First-principles data

| Formula | System | Theory | Remark | Spin polarization near the Fermi level [%] | Maximum spin magnetic moment on a single atom [μB] |
|---|---|---|---|---|---|
| VSnS2Se2 | sheet | DFT-PBEsol | doubtful | 37.37 | 0.724 |